{"compound": "Pd5Ag", "space_group": "Cmmm", "method": "HSE", "density of electronic states g(E) within roughly 0.2 eV on either side of the Fermi level [states/eV per atom]": 0.891}
{"compound": "SFRO (Sr2FeReO6)", "space_group": "I4/m", "method": "r²SCAN", "remark": "doubtful", "density of electronic states g(E) within roughly 0.2 eV on either side of the Fermi level [states/eV per atom]": 0.248, "DOS spin polarization near E_F [%]": -100, "largest atomic spin magnetic moment [μ_B]": 3.851}